DFT results

| Compound | Case | Functional | Remark | Result |
|---|---|---|---|---|
| clean, unfunctionalized surface of amorphous HfO2 | reaction [C4H9S]* + Ru(tmm)(CO)3 → [C4H9S]Ru(tmm)(CO)2* + CO (Ru(tmm)(CO)3 = tricarbonyl(trimethylenemethane)ruthenium) at a full inhibitor layer of butanethiol (bound by BuSH → C4H9S* + H*; 0.8 per nm²), 1.19 nm² supercell | rev-vdW-DF2//r2SCAN+rVV10 | not checked against measurements; an unconfirmed saddle; one patch of a glass that a learned potential made | apparent barrier (transition state vs. separated reactants) 0.76 eV; energy barrier with respect to the adsorbed state 1.68 eV |
| amorphous Al2O3 surface with an OH density of 7.2 nm⁻² | reaction WF6 → WF5* + F* at a full inhibitor layer of bis(dimethylamino)dimethylsilane (bound by SiMe2(NMe2)2 + H* → SiC4H12N* + C2H7N; 1.8 per nm²), 10 Pa gas pressure, 1.11 nm² cell | transition-state theory on HSE06-D3(BJ)//r2SCAN+rVV10 | not checked against measurements; from a constrained structure, not a true saddle; one patch of a glass that a learned potential made; other bonds change too; the slab has a lower form; the top may be a constrained point on the way into the layer; with estimated vibrations | activation energy for reaction out of the adsorbed state from the Arrhenius equation at 400 °C 0.19 eV; log10 of the rate constant from the adsorbed state in s⁻¹ at 400 °C 9.2; log10 of the reactive sticking probability at 400 °C -4.3 |
| bare tungsten(110) | reaction ZrCp(NMe2)3 → C11H22N3Zr* + H* (by C-H scission; ZrCp(NMe2)3 = (cyclopentadienyl)tris(dimethylamido)zirconium) at a full inhibitor layer of aniline (bound by aniline → C6H6N* + ½ H2; 2.7 per nm²), less one molecule per cell,, 10 Pa gas pressure, 1.48 nm² cell | transition-state theory on r2SCAN+rVV10 | not checked against measurements; assumes that the H is carried off; with estimated vibrations | log10 of net reaction events per site per second at 150 °C, disregarding competing reactions 3.4; log10 of net reaction events per site per second at 250 °C, disregarding competing reactions 3.1; log10 of net reaction events per site per second at 350 °C, disregarding competing reactions 1.5 |
| bare Cu(111) | full inhibitor layer of diethyl disulfide (bound by Et2S2 → 2 C2H5S*), 1.48 nm² cell, 2.7 molecules per nm² | rev-vdW-DF2//r2SCAN+rVV10 | r2SCAN+rVV10 missed its lab check on layers' densities and losses | average reaction energy per molecule -2.33 eV |
| amorphous SiO2 with 4.1 F per nm² | reaction F* + MoOCl4 → MoOFCl4* (bound by one of its O in the place of that F), 1.45 nm² cell, gas at 10 Pa | transition-state theory on rev-vdW-DF2//r2SCAN+rVV10 | this method missed its lab check on sticking probabilities; one patch of a glass that a learned potential made; the product can fall back, so it assumes a further step that takes 1 s; the slab has a lower form; with estimated vibrations | log10 of net reaction events per site per second at 150 °C, disregarding competing reactions -16.2; log10 of net reaction events per site per second at 250 °C, disregarding competing reactions -15.8; log10 of net reaction events per site per second at 350 °C, disregarding competing reactions -15.5; log10 of net reaction events per site per second at 450 °C, disregarding competing reactions -15.3 |
| bare molybdenum(110) | reaction [C4H9S]* + InCp → C5H5* + [C4H9S]In (InCp = (cyclopentadienyl)indium) at a full inhibitor layer of butanethiol (bound by BuSH → C4H9S* + ½ H2; 5.9 per nm²), less one molecule per cell,, 1.54 nm² supercell | optB88-vdW//r2SCAN+rVV10 | not checked against measurements; from a constrained structure, not a true saddle | apparent barrier (transition state vs. separated reactants) 0.26 eV; energy barrier with respect to the adsorbed state 0.73 eV |
| β-Si3N4(0001) with 6.0 × 10¹⁴ cm⁻² OH and 6.0 × 10¹⁴ cm⁻² NH | reaction O-[C4H12NSi]* + MoCl5 → O-MoCl4* + [C4H12NSi]Cl at a full inhibitor layer of bis(dimethylamino)dimethylsilane (bound by SiMe2(NMe2)2 + H* → SiC4H12N* + C2H7N; 2.0 per nm²), 1.50 nm² supercell | rev-vdW-DF2//r2SCAN+rVV10 | not checked against measurements; an unconfirmed saddle; the slab has a lower form | apparent barrier (transition state vs. separated reactants) 3.14 eV; energy barrier with respect to the adsorbed state 3.74 eV |
| clean TiN(100) | reaction RuCpEt(CO)2 → Ru(C5H5)Et(CO)* + CO* (RuCpEt(CO)2 = dicarbonyl(cyclopentadienyl)(ethyl)ruthenium) at a full inhibitor layer of aniline (bound by aniline → C6H6N* + ½ H2; 4.5 per nm²), 10 Pa gas pressure, 1.78 nm² cell | transition-state theory on optB88-vdW//r2SCAN+rVV10 | not checked against measurements; from a constrained structure, not a true saddle; the final products' energy is unknown; with estimated vibrations | log10 of net reaction events per site per second at 150 °C, disregarding competing reactions -40.8; log10 of net reaction events per site per second at 250 °C, disregarding competing reactions -33.4; log10 of net reaction events per site per second at 350 °C, disregarding competing reactions -28.3 |